Computed values

When GaSe (phase not stated) is measured, the formation enthalpy is -38 kcal/mol (298 K).
Task: estimate the PBEsol result for cubic GaSe (space group Fm-3m).
Answer: formation energy -0.43 eV per atom

Task: estimate the r2SCAN result for trigonal NaCuBrI (space group P3m1).
Answer: formation energy -1.01 eV per atom

Q: What does MS0 give for orthorhombic ordered SrTe0.25Se0.75 (space group Imma) (remark: doubtful: it includes the strain energy of another functional's geometry)?
A: The formation energy is -2.12 eV per atom.

Task: estimate the MACE-MPA-0 (machine-learned potential) result for tetragonal RbMg4PAs2 (space group P4/mmm).
Answer: formation energy -0.62 eV per atom

Task: estimate the PBE+U result for tetragonal SrEu9Si6 (space group I4/m).
Answer: formation energy -0.43 eV per atom

Q: What does r2SCAN give for monoclinic Mg2CdZnO4 (space group Pm) (remark: doubtful: it includes the strain energy of another functional's geometry)?
A: The formation energy is -2.15 eV per atom.

Task: estimate the rev-vdW-DF2 result for orthorhombic SnAsSe (space group Pnna).
Answer: formation energy -0.17 eV per atom

Task: estimate the PBEsol result for cubic MnRuPt6 (space group Fm-3m).
Answer: formation energy -0.15 eV per atom

Task: estimate the SevenNet-0 (machine-learned potential) result for monoclinic Ta4RuCo7 (space group P2/m).
Answer: formation energy -0.24 eV per atom

Task: estimate the PBEsol result for orthorhombic Hf2PdC (space group Cmcm).
Answer: formation energy -0.81 eV per atom

Q: What does SevenNet-l3i5 (machine-learned potential) give for rhombohedral PbOsF6 (space group R-3)?
A: The formation energy is -1.98 eV per atom.

Task: estimate the PET-OMat-S (machine-learned potential) result for TiNbNi2Zn2 (space group P-3m1).
Answer: formation energy -0.27 eV per atom